First-principles data

r2SCAN+rVV10 shifted to the HSE06 gap run on SrSnS2 [P21/c] finished: calculated absorption onset energy minus bandgap = 0.20 eV, energy at which direct absorption first reaches 10 per micrometre = 2.43 eV, α_dir(589 nm) = 3.0 per μm, ideal PCE at 0.5 μm absorber thickness (direct transitions only) = 19.4 %
DFT (r2SCAN) run on LaAuAsO [P4/nmm] finished: CIE L* = 59, a* = -4, b* = -16, CIELAB chroma = 16
r2SCAN+rVV10 run on Fr2PoBr4Cl2 [I4/mmm] finished: magnitude of the Br quadrupole coupling constant = 243 MHz, Br NQR frequency ν_NQR (highest line) = 121 MHz, Vzz(Cl) = 14.4 ×10²¹ V/m², η of the EFG at Cl = 0.00, magnitude of the Cl quadrupole coupling constant = 28.4 MHz, Cl NQR frequency ν_NQR (highest line) = 14.2 MHz
r2SCAN + SOC run on CdGa2SiO6 [C2/c] finished: spin-orbit-induced spin splitting in the valence band = 0.00 meV, valence-band spin-splitting constant = 0.00 eV Å, conduction-band spin splitting Δc = 0.00 meV, linear spin-splitting coefficient of the conduction band = 0.00 eV Å
DFT (r2SCAN) run on Ca19Ag8N7 [Fm-3m] finished: interband ε2 at 0.5 eV = 27, interband ε2 at 0.75 eV = 9.8, interband ε2 at 1 eV = 6.2, interband ε2 at 1.25 eV = 6.2, interband ε2 at 1.5 eV = 5.5, interband ε2 at 2 eV = 13
DFT (r2SCAN) run on KB6 (potassium hexaboride) [Pm-3m] finished: CIE L* = 45, a* = 70, b* = 15, CIELAB chroma = 71
r2SCAN+U run on NbVO4 [C2/m] finished: conduction-band density-of-states effective mass = 6.9 m_0, conduction-band effective DOS at 300 K = 4.5e+20 cm⁻³, E(next same-spin CB) − E(lowest CB) = 0.02 eV, hole effective mass = 11 m_0, hole DOS effective mass = 10 m_0, effective DOS Nv (T = 300 K) = 8e+20 cm⁻³
r2SCAN+rVV10 run on beta-aluminium telluride finished: elastic constant C44 = 6.6 GPa, elastic constant C55 = 5.7 GPa, elastic constant C66 = 20.0 GPa, elastic constant C15 = 0.0 GPa, elastic constant C25 = 2.2 GPa, elastic constant C35 = -0.3 GPa
DFT (r2SCAN) run on Co3Pt7 [C2/m] finished: slope of ln(magnetic moment) vs. ln(volume) = 0.54, bulk modulus B = 240 GPa
r2SCAN+U shifted to the HSE06 gap run on double perovskite La2CoTiO6 finished: principal refractive index at 589 nm (axis nearly normal to the ab plane) = 2.26, n (E ∥ b, λ = 589 nm) = 2.28, refractive index for 589 nm light polarised at an angle of 5° to the a-axis = 2.28
DFT (r2SCAN) run on BaSrPd2In2 [P-3m1] finished: atomic volume = 29 Å^3/atom
r2SCAN+rVV10 run on AgAuSn2Se4 [Fmm2] finished: electron occupation of the 5p subshell per tin atom = 2.0, electron occupation of the 4p subshell per selenium atom = 4.5, DOS-weighted average of E − EF over occupied Se 4p states = -3.52 eV
r2SCAN+rVV10 run on Sn5AsTe4 [I4] finished: ħω_p = 4.06 eV, √⟨v_F²⟩ = 7.32 ×10⁵ m/s, ρλ = 23.6 ×10⁻¹⁶ Ω m², minimum plasma frequency = 3.44 eV, maximum plasma energy ħω_p = 4.34 eV, resistivity scaling figure of merit ρλ for the best axis = 20.8 ×10⁻¹⁶ Ω m²
DFT (r2SCAN) run on MnPd5Al [P4/mmm] finished: E_f = -0.5 eV per atom
r2SCAN+U run on CaVP2O7 [P21/c] finished: me* = 0.53 m_0
r2SCAN+rVV10 run on RbGa3Br8 [C2/m] finished: mean Bader atomic volume of rubidium = 30.0 Å^3, mean Bader atomic volume of gallium = 17.1 Å^3, mean Bader atomic volume of bromine = 39.5 Å^3
DFT (r2SCAN) run on Mg4Ir7Sb6 [Im-3m] finished: elastic constant C11 = 265 GPa, elastic constant C12 = 97.0 GPa, elastic constant C44 = 68.1 GPa
DFT (r2SCAN) run on Na4PbCe3S8 [R-3m] finished: transport spin polarisation = 99 %
DFT (r2SCAN) run on Sc2Cu3 [Fdd2] finished: shear modulus G = 22.6 GPa, Young's modulus of elasticity = 63.0 GPa, Poisson coefficient = 0.40, crystal density = 5.77 g/cm3, bulk modulus B = 101 GPa, universal anisotropic index = 0.37
DFT (r2SCAN) run on InGa6Sn2 [C2/m] finished: Ga–Ga nearest-neighbor distance = 2.54 angstrom, shortest Ga–Sn distance = 2.78 angstrom, shortest In–Ga distance = 2.86 angstrom
DFT (r2SCAN) run on Fe3ZnAl4 [P4/mmm] finished: atomic volume = 13 Å^3/atom
DFT (r2SCAN) run on Ru2NbAl [P4/mmm] finished: C_abs/V of a small sphere in water (400–700 nm) = 6.0 μm²/μm³, C_abs/V of a small sphere in water (700–1350 nm) = 2.6 μm²/μm³
r2SCAN+rVV10 run on Cs3Bi2 [C2/c] finished: B/G ratio = 2.53, P-wave velocity VP = 1.87 km/s, speed of sound (transverse waves) = 0.95 km/s, mean acoustic wave velocity = 1.07 km/s, Debye temp. = 86 K, glass limit of κ_lat = 0.15 W m⁻¹ K⁻¹
DFT (r2SCAN) run on MnPd15Zn4 [P4/mmm] finished: E_f = -0.3 eV per atom
DFT (r2SCAN) run on ScHfZrRh [P4mm] finished: Re εr at 633 nm wavelength = -2.3, optical dielectric constant (imaginary part, 633 nm) = 20
DFT (r2SCAN) run on Cu18Ga [R-3] finished: electron occupation of the 3d subshell per copper atom = 9.8, DOS-weighted average of E − EF over occupied Cu 3d states = -3.10 eV, electron occupation of the 4s subshell per gallium atom = 1.4, DOS-weighted average of E − EF over occupied Ga 4s states = -7.34 eV, electron occupation of the 4p subshell per gallium atom = 3.0, DOS-weighted average of E − EF over occupied Ga 4p states = -4.22 eV
DFT (r2SCAN) run on Y4GaGe3 [Pmm2] finished: average Y Bader charge = 1.54 e, average Ga Bader charge = -1.36 e, average Ge Bader charge = -1.60 e
r2SCAN+rVV10 run on C10H5BrCl2N2 [P21] finished: conduction-band density-of-states effective mass = 6.7 m_0, conduction-band effective DOS at 300 K = 4.3e+20 cm⁻³, E_CB2 − E_CB1 = 0.17 eV, hole effective mass = 4.3 m_0, hole DOS effective mass = 5.2 m_0, effective DOS Nv (T = 300 K) = 2.9e+20 cm⁻³
r2SCAN+rVV10 run on FeAuTe4 [C2/m] finished: Vzz(Fe) = 12.2 ×10²¹ V/m², η of the EFG at Fe = 0.24
DFT (r2SCAN) run on ordered Hf0.75Zr0.25Zn [P4/mmm] finished: shortest Hf–Zn distance = 2.83 angstrom, shortest Zr–Zn distance = 2.88 angstrom
DFT (r2SCAN) run on CaLa5Zn6 [Cmmm] finished: ħω_p = 3.06 eV, √⟨v_F²⟩ = 3.20 ×10⁵ m/s, ρλ = 19.1 ×10⁻¹⁶ Ω m², minimum plasma frequency = 3.02 eV, maximum plasma energy ħω_p = 3.09 eV, resistivity scaling figure of merit ρλ for the best axis = 18.6 ×10⁻¹⁶ Ω m²
DFT (r2SCAN) run on CaCu2Al10 [Fmmm] finished: ħω_p = 6.39 eV, √⟨v_F²⟩ = 9.13 ×10⁵ m/s, ρλ = 11.7 ×10⁻¹⁶ Ω m², minimum plasma frequency = 4.81 eV, maximum plasma energy ħω_p = 7.98 eV, resistivity scaling figure of merit ρλ for the best axis = 7.95 ×10⁻¹⁶ Ω m²